Simulation summary

formula & space group & system & theory & remark & result & expt. \\
\hline
Mo$_{4}$Pt$_{3}$Cu & Cmm2, no. 35 & fixed Mo$_{4}$Pt$_{3}$Ag cell & r²SCAN & - & electron-phonon mass enhancement parameter λ 0.514; electronic mean free path at room temperature 4.476 nm & - \\
Ga5P2As2Sb & R3m & +1% biaxial strain in the (10-10) plane & HSE & - & theoretical E$_{gap}$ 0.35 eV & - \\
BaScIn$_{2}$ & P4/mmm, no. 123 & fixed BaYIn$_{2}$ cell & OFR2 & - & theoretical E$_{gap}$ 0.00 eV & - \\
NiAs-type NbS & P6$_{3}$/mmc, no. 194 & +3% biaxial strain in (10$\bar{1}$0), no Poisson relaxation & HISS & without LO-TO splitting & highest phonon wavenumber at q = 0 (without LO–TO splitting) 349 cm-1 & - \\
ordered Cd$_{0.5}$Zn$_{0.5}$S$_{0.25}$Se$_{0.75}$ & Amm2, no. 38 & - & CAM-B3LYP & - & Θ$_{D}$ (elastic) 252.4 K & - \\
Mg2SiGeBi4 & I-4 & - & AM05 & - & atomic volume 34.0 Å^3/atom & - \\
Hf$_{2}$TiSnC$_{4}$ & P3m1, no. 156 & - & GGA-PBEsol & doubtful & static ε$_{r}$ 21.1 & - \\
Mg$_{2}$PbS$_{3}$ & P$\bar{3}$m1, no. 164 & under biaxial strain of -1% in the (0001) plane & r²SCAN & without LO-TO splitting & highest phonon wavenumber at q = 0 (without LO–TO splitting) 358 cm-1 & - \\
CuInSe2 & P3m1 & - & r²SCAN & - & lowest ω$_{opt}$(Γ) (< 0 if imaginary) 35.04 cm-1; lattice thermal conductivity at room temperature, averaged over x, y and z 3.842 W/mK; lattice thermal conductivity κ$_{⊥}$ (normal to c) at room temperature 4.727 W/mK; κ$_{l}$,avg (300 K, no isotope scattering) 3.862 W/mK & CuInSe2 (I-42d): thermal conductivity 0.086 W/(cm K) (273 K), thermal conductivity 3.7 W/(m K) (298 K) \\
MnO & Cmc21 & -1% biaxial strain in the (001) plane & r2SCAN+rVV10 & - & largest atomic spin magnetic moment 4.040 μ_B; strain energy 0.967 meV atom⁻¹; average in-plane stress (tensile positive) -1.233 GPa & unstrained MnO (Fm-3m): ordered moment 5 μB (for Mn, neutron diffraction) \\
TiSiO$_{4}$ & Pnc2, no. 30 & - & PET-MAD-S 1.6+D3(BJ) (machine-learned potential) & - & Hill shear modulus 125.7 GPa; Hill-averaged Young's modulus 326.6 GPa; polycrystalline Poisson's ratio ν (Hill average) 0.299; longitudinal sound velocity v$_{l}$ (polycrystalline) 9.970 km/s; transverse sound velocity v$_{t}$ of the polycrystalline aggregate 5.335 km/s; Θ$_{D}$ (elastic) 860.2 K & - \\
ordered In$_{0.6}$Al$_{0.4}$N & Imm2, no. 44 & - & DD-PBE0 & - & theoretical E$_{gap}$ 1.85 eV & In0.6Al0.4N (alloy, P63mc): optical gap 2.3 eV (film, 298 K, apparent gap, high residual carrier concentration, optical transmittance) \\
Ti$_{3}$InC & Cmmm, no. 65 & fixed Ti$_{3}$InN cell & GGA-PBEsol & - & room-temperature resistivity 44.1 μΩ cm & - \\
Fr$_{2}$CsBiH$_{2}$F$_{4}$ & I4/mmm, no. 139 & - & r2SCAN+D3(BJ) & - & atomic volume 25.4 Å^3/atom & - \\
KNaPH & P3m1, no. 156 & - & r²SCAN & - & directionally averaged hole effective mass (harmonic mean) 1.070 m_e & - \\
LuHBr$_{2}$ & P6$_{3}$/mmc, no. 194 & - & CAM-B3LYP & - & theoretical E$_{g}$^dir 7.653 eV & - \\
PbSnO$_{3}$ & Cmcm, no. 63 & - & r2SCAN+rVV10 & - & E$_{form}$ -1.64 eV/atom & - \\
SrMg$_{2}$PtGe & I4mm, no. 107 & - & HSE & - & theoretical E$_{gap}$ 0.00 eV & - \\
ordered Mg$_{0.5}$Zn$_{0.25}$Cd$_{0.25}$Se & Cm, no. 8 & - & PET-OMat-S (machine-learned potential) & - & atomic volume 26.8 Å^3/atom & - \\
Pb2SeTe & P4/nmm & +2.4% biaxial strain in the (001) plane, other dimensions held & GGA-PBEsol & - & average in-plane stress (tensile positive) 2.833 GPa & - \\
TiP$_{2}$O$_{6}$F$_{2}$ & P$\bar{3}$m1, no. 164 & under biaxial strain of +0.75% in the (0001) plane & HSE06+D3 & - & atomic volume 13.0 Å^3/atom & - \\
ScAgSe$_{2}$ & P3m1, no. 156 & - & DFT-LDA & - & atomic volume 22.1 Å^3/atom & - \\
Ti$_{4}$NiAu & P4/mmm, no. 123 & - & PET-OMat-S (machine-learned potential) & - & Hill shear modulus 55.00 GPa; Hill-averaged Young's modulus 145.1 GPa; elastic modulus C$_{11}$ 201.8 GPa; elastic modulus C$_{12}$ 79.02 GPa; elastic modulus C$_{13}$ 117.5 GPa; elastic modulus C$_{33}$ 172.3 GPa & - \\
Sc$_{5}$Y$_{3}$N$_{8}$ & P4mm, no. 99 & - & SG4 & - & E$_{form}$ -1.84 eV/atom & - \\
Zr$_{2}$PtPd & Amm2, no. 38 & - & HSE & - & E$_{form}$ -1.04 eV/atom & - \\
CrMo$_{3}$Ru$_{2}$ & R$\bar{3}$m, no. 166 & - & MACE-MPA-0 (machine-learned potential) & - & E$_{form}$ 0.30 eV/atom & - \\
Si$_{3}$CSn$_{2}$ & Imm2, no. 44 & under biaxial strain of +0.75% in the (100) plane & HSE03 & - & theoretical E$_{gap}$ 0.00 eV & - \\
MoC & Cmcm, no. 63 & - & r2SCAN+SOC & - & density of states within about 0.2 eV of the Fermi energy 0.482 states/eV per atom; Fermi velocity averaged over the Fermi surface 6.049 10⁵ m/s & - \\
ordered CdTe$_{0.25}$Se$_{0.75}$ & Pm$\bar{3}$m, no. 221 & - & r²SCAN & - & density ρ 6.946 g/cm3; average nearest-neighbor distance 2.898 Å; a-axis length 5.795 Å; Cd-site bond length averaged over the 6 nearest neighbours 2.898 Å & - \\
In3AlP3Sb & Pmm2 & +1% biaxial strain in the (100) plane & HSE & - & a-axis length 4.199 Å; lattice parameter b 8.463 Å; c lattice constant 6.026 Å; density ρ 4.545 g/cm3; average nearest-neighbor distance 2.513 Å; smallest first-neighbour distance of indium 2.550 Å & - \\
NbRh7 & Fm-3m & - & GGA-PBEsol & - & polycrystalline Poisson's ratio ν (Hill average) 0.263; longitudinal sound velocity v$_{l}$ (polycrystalline) 6.424 km/s; transverse sound velocity v$_{t}$ of the polycrystalline aggregate 3.645 km/s; Θ$_{D}$ (elastic) 502.1 K & - \\
ordered GaP$_{0.5}$As$_{0.5}$ & P3m1, no. 156 & - & GGA-PBEsol & without LO-TO splitting & highest phonon wavenumber at q = 0 (without LO–TO splitting) 350 cm-1 & - \\